Crystal & Symmetry & System & Method & Remark & Principal ²⁷Al hyperfine value (smallest in size) [MHz] & Principal ²⁷Al hyperfine value (middle in size) [MHz] & Principal ²⁷Al hyperfine value (largest in size) [MHz] \\
\hline
α-Al2O3 & R-3c & Ge on Al's site next to a vacancy of Al, charge -1, spin 1/2, about C1 symmetry, nucleus: Al with 6 O at 1.84 to 1.99 Å, 1.99 Å from the atom with the most spin & HSE06 & the isotropic part lacks core polarization & -10.4 & -13.2 & -13.4 \\
wurtzite AlN & P63mc & C on N's site next to interstitial H, charge +1, spin 1/2, about Cs symmetry, nucleus: Al with 3 N at 1.83 to 1.88 Å, 1 H at 1.97 Å and 1 C at 2.03 Å, 2.03 Å from the atom with the most spin, mean of 2 alike & HSE06 & the isotropic part lacks core polarization & -9.90 & -20.3 & -20.8 \\